Simulation summary

Cs4H4Se3SO16 (P1) / DFT (PBE) / effective mass of electrons: 0.87 m_0
WSi2, thin (101)-oriented layer, approximately 9 Å thick, with Ge on the outermost Si sites / DFT (PBEsol) / average nearest-neighbour interatomic distance: 2.570 Å / thickness between the outermost atoms: 7.992 Å / nearest-neighbour separation between a substitutional atom and the host film: 2.628 Å
rutile VO2(001), 4.2 Å slab / DFT-LDA / calculated band gap: 0.00 eV; vs measured: bulk VO2 (monoclinic M1, P21/c): band gap = 0.7 eV (approximate, insulating phase below 68 C)
Ru3LaSiSb(11-20) (P-6m2), 11.5 Å slab / DFT (PBEsol) / density of electronic states g(E) within roughly 0.2 eV on either side of the Fermi level: 0.828 states/eV per atom
zinc-blende HfC, neutral v_Hf, 32-atom host supercell / DFT (PBE) (remark: doubtful: the moment doesn't fit the electron count, so bands are partly filled on this k-mesh) / cell spin magnetic moment: 2.171 μ_B / largest local spin magnetic moment μ_spin: 0.104 μ_B
rh-In2O3(0001), 4.9 Å slab / DFT (PBE) / valence band maximum below the vacuum level: 5.62 eV; vs measured: In2O3 (Ia-3): ionisation energy = 8.15 eV
tr6-CaGe2(11-20), 4.0 Å slab / DFT (PBEsol) / WF: 3.89 eV
CsCl-type VMn(110), 8.0 Å slab / DFT (PBEsol) (remark: doubtful) / density of electronic states g(E) within roughly 0.2 eV on either side of the Fermi level: 1.055 states/eV per atom
BiAgO2 (R-3m) / revPBE+D3(BJ) / effective mass of electrons: 0.43 m_0
Ga10PN5As4 (Pm) / PET-OMat-S (machine-learned potential) / highest zone-center phonon frequency of the computed cell: 580.8 1/cm / mixing energy relative to Ga5P3As2 and Ga5N3As2 in the R3m structure: 44.49 meV/atom
quartz (SiO2) (P3121), (10-10) slab, 10.0 Å slab / r2SCAN meta-GGA / surface energy per unit area: 2.19 J/m2; vs measured: surface energy = 1.03 J/m² (quartz, single crystal, (10-10) face, fracture surface energy)
hexagonal GeSb4Te7, neutral Ge_Sb (site 1 of 2), 36-atom cell, chemical potentials of the pure elements / SevenNet-0 (machine-learned potential) (remark: doubtful: it includes the strain energy of another functional's geometry) / E_form: 0.03 eV
TaNbVN3 (P3m1), neutral V-on-Ta antisite, 24-atom cell, from the pure elements / PET-OMat-S (machine-learned potential) / E_form: 0.04 eV
Ti2ZrHf3N6 (P-1), neutral v_Ti, 24-atom cell, chemical potentials of the pure elements / DFT (PBEsol) / E_form: 3.17 eV
Ni(311), 14.5 Å slab / DFT-LDA / net magnetic moment μ: 0.60 μ_B/atom
B1 ZrN / DFT-LDA / density of electronic states g(E) within roughly 0.4 eV on either side of the Fermi level: 0.305 states/eV per atom